MoTeSe on Mo0.25W0.75Te2 by r2SCAN+rVV10 with HSE06 band edges (remark: this method failed a lab check: barrier for holes) => valence band offset of Mo0.25W0.75Te2 with respect to MoTeSe 0.859 eV
WTeS on HfSSe by r2SCAN+rVV10 with HSE06 band edges (remark: this method failed a lab check: barrier for holes) => valence band offset of HfSSe with respect to WTeS -0.161 eV
1L-ZrS2/1L-MoSeS by r2SCAN+rVV10 with HSE06 band edges (remark: this method failed a lab check: barrier for holes) => valence band offset of MoSeS with respect to ZrS2 0.676 eV
1L-GaGeTe/1L-BiOBr by r2SCAN+rVV10 with HSE06 band edges (remark: this method failed a lab check: barrier for holes) => valence band offset of BiOBr with respect to GaGeTe -2.59 eV